formula  symmetry  case  functional  remark  result
amorphous InZnO_x (In/Zn = 1/5)  -  O atom (neighbours Zn at 1.97 Å (which has 4 O), Zn at 2.01 Å (4 O), Zn at 2.02 Å (3 O), Zn at 2.06 Å (5 O); 2.65 Å from the defect) at an O vacancy holding one H (charge -1; as H on metal; the missing O was bonded to 1 In and 3 Zn; nearest metals Zn at 1.8 Å, Zn at 2.0 Å, Zn at 2.2 Å, In at 2.7 Å and Zn at 3.0 Å)  LAK ΔSCF on r2SCAN geometries  not checked against measurements; a learned potential made the glass; it may ionize in a larger cell; metals trap two of the electrons, and in HSE06 such forms are almost never as stable as charge +1; includes a lasting rearrangement of the glass; without the cell's charged background, about 0.2 eV higher per unit of positive charge  core-electron binding energy shift ΔCEBE of O 1s from the O mean in the defect-free film 0.07 eV
hydroxylated monoclinic HfO2(-111) with terminal and bridging OH densities of 2.3 and 2.3 nm⁻² respectively  -  band of the Hf-O stretch of OH bonded to Hf and Ru (one mode per cell) at the reacting site after the step O-H* + Ru(EtCp)(dmpd) → O-Ru(EtCp)* + Hdmpd (dmpd = 2,4-dimethylpentadienyl), 1.3 nm² cell  rev-vdW-DF2  not checked against measurements; the product may have lower forms  integrated IR absorption intensity per cell, polarised along the surface normal 0.3 km/mol
gaseous Co(acac)(C4H6)⁺  -  quartet, cation of: (acetylacetonato)(butadiene)cobalt  ωB97M-V//ωB97X-D3(BJ)  a ground state's spin is unsure  doublet–quartet electronic energy gap (ED − EQ) 0.09 eV
N dangling bond (backed by two Si) near the interface of Si3N4 on the polar faces of Al0.25Ga0.75N  -  4.8 Å into the amorphous Si3N4 from interface 2, the N face, (000-1), of Al0.25Ga0.75N against Si3N4, total charge +1, reaction: N-H + H on an anion → bare N + H2  HSE06  one path at one site in one model; the path dips below its start; not checked against measurements  reactant-state energy relative to the separated neutral dangling bond, H2 gas molecule and hole at the top of the Al0.25Ga0.75N valence band -5.00 eV
[Sn(C6H5O7)(H2O)]⁻ = [Sn(C6H4O7)(H2O)]²⁻ + H⁺ (aqueous)  -  ligand, in any protonation state: citrate  r2SCAN-D4/SMD//B3LYP-D4 with no outer waters and a literature proton hydration energy  the same calculation in ωB97M-V/SMD missed its lab check; the method's mean absolute error on like measurements is 4.0 log units  −log Ka at 25 °C 8.4
TiN  Fm-3m  diffusion of interstitial Re  r2SCAN  -  Bader atomic charge of rhenium in the transition-state configuration 0.34 e; μ(Re) at the transition state 0 Bohr magnetons; transition-state relaxation volume 27.3 Å^3; minimum Re-N distance at the transition state 1.97 Å; minimum Re-Ti distance at the transition state 2.19 Å
amorphous In-Ga-Zn oxide (In:Ga:Zn = 5:1:6)  -  Zn atom (bonded to 3 O; to 4 O without the defect; 2.88 Å from the defect) at an O vacancy (charge +2; the missing O was bonded to 1 In and 3 Zn; nearest metals Zn at 2.2 Å, In at 2.3 Å, Zn at 2.3 Å, Zn at 2.9 Å and Zn at 3.7 Å)  LAK on r2SCAN geometries  such values missed their lab check; a learned potential made the glass; includes a lasting rearrangement of the glass  ⁶⁷Zn quadrupolar coupling constant C_Q 55.9 MHz
uncovered (110) face of tungsten  -  C atom (in C5H4; bonded to H and 2 C, and to W of the surface; one of 2 alike) of the adsorbed product of the step C5H5* → C5H4* + H* (earlier: Cp is adsorbed alone), coverage 0.88 per nm²  PBEsol ΔSCF on r2SCAN+rVV10 geometries  not checked against measurements; the product may have lower forms  core-level C 1s binding-energy shift (relative to C bonded to H and 2 C in gaseous CpH, C-C 1.35 to 1.46 Å, after adding the adsorbate-free surface's work function) -0.68 eV
aqueous oxidation of the Ge-Ge bond of GeH-Ge at a corner of a ten-atom cage cut from germanium and capped with H, as on a (111) face (a cluster model of germanium) by H2O2  -  3 further explicit waters, etchant at 1 mol/L, one-step oxidation  ωB97M-V/SMD//B3LYP-D4  this method missed its lab check  Gibbs free energy of association of the separated reactants into the reactant complex at 25 °C 24.6 kJ mol⁻¹; ΔG of the product complex vs. separated reactants (25 °C) -314.2 kJ mol⁻¹
amorphous InGaO_x (In/Ga = 1/2)  -  O atom (bonded to 1 In and 2 Ga at 1.77 to 2.08 Å), defect-free, quenched sample 5  r2SCAN with semicore states  such values missed their lab check; a learned potential made the glass  electric quadrupole coupling constant C_Q of the O-17 nucleus 4.35 MHz
As dangling bond backed by one each of As, Ga and In, with Se in the As position, near the interface of Al2O3 on As-terminated In0.5Ga0.5As(001)  -  1.3 Å into the In0.5Ga0.5As from interface 2, the lower As-terminated (001) face of In0.5Ga0.5As against Al2O3  HSE06  one site in one model  M_tot (spin) for charge state -1 1 Bohr magnetons; distance from the Se atom to its nearest bonded neighbor, Ga, in the -1 charge state 2.445 Å; intrinsic atomic orbital charge, Se atom, q = -1 -0.28 e; maximum Hirshfeld spin moment on a single atom (As), charge state -1 0.56 Bohr magnetons
hydroxylated α-Al2O3(0001), with 15.3 bridging OH per nm²  -  reaction O-H* + SiH2(NMe2)2 → O-SiH2(NMe2)* + HNMe2 (first ligand exchange), 1.37 nm² cell  r2SCAN+rVV10  -  length of the new silicon–oxygen bond in the reaction product 1.63 Å
one P atom on free-standing h-BN monolayer with a four-atom pore (one N plus its three neighbours removed) lined by 6 substitutional O  -  where it lands  rev-vdW-DF2 on r2SCAN+rVV10 geometries  -  net spin moment 3 Bohr magnetons
4H-SiC  P63mc  Ti on Si's site next to a vacancy of Si, on the hexagonal site of Si and the quasi-cubic site of Si, net spin 2 μB at charge -2 and 1 μB at charge -3  r2SCAN  such barriers missed their lab check, and real ones can be far lower  electron capture barrier from Marcus theory (initial charge state -2) 0.00 eV
the reaction SiH2I2* → SiH2I* + I* on Si-terminated IrSi(011) (axes b < a < c) precovered with 8.9 Cl per nm²  -  1.57 nm² cell  r2SCAN+rVV10//rev-vdW-DF2  the same calculation in rev-vdW-DF2 missed its lab check on clean surfaces' barriers; any barrier to entering the layer is left out; DFT didn't follow the whole path  transition-state energy referenced to the vapour-phase reactant 0.14 eV
low-density non-crystalline InGaZnO4 (mass density 5.53 g/cm³)  -  O atom (bonded to 1 In, 1 Ga and 1 Zn; 3.07 Å from the defect) at interstitial H (charge +1; as a hydroxyl; nearest metals Ga at 2.3 Å, Zn at 2.3 Å, Zn at 2.7 Å, Ga at 2.8 Å and In at 3.0 Å)  LAK on r2SCAN geometries  such values missed their lab check; a learned potential made the glass  electric quadrupole coupling constant C_Q of the O-17 nucleus 5.13 MHz
3C-SiC (space group F-43m) doped with 1.5×10²¹ cm⁻³ S occupying 3.12% of the C sites  -  periodic array of neutral dopants, at the undoped r2SCAN lattice, no spin-orbit coupling  LAK on r2SCAN geometries  not checked against measurements  penetration of the Fermi level into the conduction band of the impurity-free host with as many electrons in a uniform positive background 0.952 eV
polar orthorhombic (Pca21) HfO2 with La on 6.25% of the cation sites and compensating vacancies on 1.56% of the O sites, with the dopants filling adjacent cation planes in turn, normal to the polar phase's b axis  -  stress-free, Hf30La2O63 cell, single domain, axis 1 the long one and 3 along the polarization as counted from fluorite  r2SCAN+rVV10  not checked against measurements  elastic stiffness coefficient c44 (Voigt notation) 94 GPa; elastic stiffness coefficient c55 (Voigt notation) 85 GPa; elastic stiffness coefficient c66 (Voigt notation) 121 GPa
Si(100)-(2×1):H, one H per surface dimer atom  -  reaction Si-H* + VCl4 → Si-VCl3* + HCl (ligand exchange on a hydrogen-ended surface), 1.18 nm² cell  r2SCAN+rVV10  not checked against measurements  forward reaction barrier from the adsorbed state 1.25 eV; ΔETS with reactants at infinite separation as reference 0.86 eV; reverse barrier height with respect to the products in their adsorbed state 0.39 eV; ΔE‡_overall, largest rise from any state to a subsequent one, desorption step included 1.25 eV
reaction ScCp3(g) + SiH3CH3(g) → ScSi(s) + 43/14 CpH(g) + 9/14 CH4(g)  -  -  CCSD(T) with measured sublimation enthalpies and rev-vdW-DF2's formation energy of the solid  -  ΔH(298 K) of reaction 1.83 eV
the reaction Ir(hfac)(CO)2* → Ir(CO)2* + hfac* on Ir(111) precovered with 5.6 NH per nm²  -  1.61 nm² cell, hfac: hexafluoroacetylacetonate  optB88-vdW//rev-vdW-DF2  the same calculation in rev-vdW-DF2 missed its lab check on clean surfaces' barriers; the layer has a lower arrangement that the search missed; the barrier may be too high, as the path starts above the reactants' lowest state; counts from the reactant's rearranged layer; the top may be too high, as its layer is in a higher form than the reactant's; the search may have missed a lower arrangement of the layer  transition-state energy referenced to the vapour-phase reactant -1.11 eV
unsupported (100) nanosheet comprising 6 cationic layers of orthorhombic Pca21-Hf0.5Zr0.5O2  -  polar axis c, Hf and Zr in alternate planes, 1×2 cell, bare, doped with 2 Dy for Hf and 1 O vacancy per 51 Å² cell, dopants in the outermost cation layer at the face with the lower vacuum level before doping  r2SCAN on r2SCAN+rVV10 geometries  the same calculation in r2SCAN+rVV10 missed its lab check; the doped film is only metastable; the doped film is only metastable with the dopants in the middle; includes a rearrangement of a face with the dopants in the middle  energy change on moving Dy from the film's middle to the site, negative if favorable -0.391 eV per Dy
hydroxylated hexagonal La2O3(0001) (10.0 OH/nm²)  -  surface O atom (bonded to 2 H and 2 La; donating an H bond to O; 0.1 Å above the adsorbate-free surface's top heavy atom) beside reacted SiMe3Cl (split into C3H9Si (on O) and Cl (on La)), coverage 0.83 per nm²  r2SCAN+rVV10  one of several forms of this termination; the surface is metastable, as it has a lower form; other products may be lower  smallest bonded O–H distance 0.96 Å; largest bonded O–H distance 1.02 Å; smallest bonded O–La distance 2.80 Å; largest bonded O–La distance 3.09 Å; H···acceptor distance of the hydrogen bond donated to O 1.58 Å
single Fe adatom at a densely packed step edge of Ni(100)  -  -  transition-state theory on RPBE  the same calculation in r2SCAN+rVV10 missed its lab check on barriers; the prefactor is assumed, and may be tenfold off  exchange-mediated step-descent rate per path, 25 °C 3.3 s⁻¹; exchange-mediated step-descent rate per path, 100 °C 860 s⁻¹; exchange-mediated step-descent rate per path, 250 °C 490000 s⁻¹; exchange-mediated step-descent rate per path, 400 °C 1.7e+07 s⁻¹
uncovered (110) surface of SnO2 with the rutile structure  -  ordered monolayer of the carboxylic acid C19H38O2 (R-COOH → RCOO* + H*, R = octadecyl, H* on a surface anion), 4.66 molecules per nm², 2 per cell  rev-vdW-DF2  this kind of calculation missed its lab check; sensitive to the slab's thickness; not every molecule is bonded to the surface; protons moved, so the layer isn't quite the equation's product  coating thickness t (highest atom of the surface before coating to highest atom of the monolayer, H ignored) 20.2 Å
beta-Ga2O3  -  Fe(Ga)–Cl(O) pair, in its lowest form at each charge  HSE06  not checked against measurements  relaxation volume in charge state 0 13.7 Å^3
aqueous cleavage of the Si-O bond of Si(OSiH3)3-OH (a cluster model of SiO2) by water (helped by NH4⁺)  -  3 further explicit waters, etchant at 1 mol/L, associative path  ωB97M-V/C-PCM//B3LYP-D4  this method missed its lab check  Gibbs free energy of association of the separated reactants into the reactant complex at 25 °C 27.8 kJ mol⁻¹; G_rel of the 1st TS (Si–O formation with 2-fold H transfer, 25 °C, separated reactants as reference) 103.2 kJ mol⁻¹; ΔG of the adduct intermediate with respect to the separate reactants at 25 °C 100.4 kJ mol⁻¹; ΔG of the product complex vs. separated reactants (25 °C) 26.2 kJ mol⁻¹
gaseous Ga(SiMe3)Cl2  -  name: dichloro(trimethylsilyl)gallium  G0W0@ωB97X-D3(BJ)//ωB97X-D3(BJ)  not checked against measurements  EB of occupied level 14 (numbered from the HOMO, degenerate levels grouped) 23.5 eV; EB of occupied level 15 (numbered from the HOMO, degenerate levels grouped) 24.0 eV; EB of occupied level 16 (numbered from the HOMO, degenerate levels grouped) 24.6 eV; EB of occupied level 17 (numbered from the HOMO, degenerate levels grouped) 26.9 eV; EB of occupied level 18 (numbered from the HOMO, degenerate levels grouped) 26.9 eV
amorphous GaZnO_x (Ga/Zn = 5/1)  -  Zn atom (bonded to 4 O; to 6 O without the defect; 2.75 Å from the defect) at an O vacancy holding one H (charge +1; as H on metal; the missing O was bonded to 3 Ga and 1 Zn; nearest metals Ga at 1.7 Å, Ga at 2.1 Å, Ga at 2.3 Å, Zn at 2.8 Å and Ga at 3.5 Å)  HSE06 on r2SCAN geometries  such values missed their lab check; a learned potential made the glass  ⁶⁷Zn quadrupolar coupling constant C_Q 28.6 MHz
Zn(C2H5)2 on Mo(110) with 3.6 preadsorbed C2H5 per nm²  -  1.12 nm² cell  rev-vdW-DF2  this method missed its lab check on clean surfaces; the layer rearranges into a higher form than its reference, and a lower one may exist; an adsorbed state may be short-lived  E_ads (negative if bound) -1.38 eV
attack of aqueous HF2⁻ that breaks the Si–Si bond of the Si cluster model SiH3-SiH3  -  6 further explicit waters, etchant at 1 mol/L, direct path with no adduct  r2SCAN-D4/SMD//B3LYP-D4  this method missed its lab check  Gibbs free energy of association of the separated reactants into the reactant complex at 25 °C 36.1 kJ mol⁻¹; ΔG‡ relative to separated reactants (Si-F forming, Si-Si breaking, 2 H transfers, 25 °C) 100.2 kJ mol⁻¹; ΔG of the product complex vs. separated reactants (25 °C) -54.4 kJ mol⁻¹
amorphous In-Ga-Zn oxide (In:Ga:Zn = 1:4:1)  -  O atom (bonded to 1 In and 2 Ga; 3.49 Å from the defect) at interstitial H (charge +1; as a hydroxyl; nearest metals Zn at 2.4 Å, In at 2.7 Å, In at 2.8 Å, Zn at 2.9 Å and Ga at 3.2 Å)  r2SCAN  such values missed their lab check; a learned potential made the glass  electric quadrupole coupling constant C_Q of the O-17 nucleus 4.89 MHz; EFG asymmetry parameter η 0.67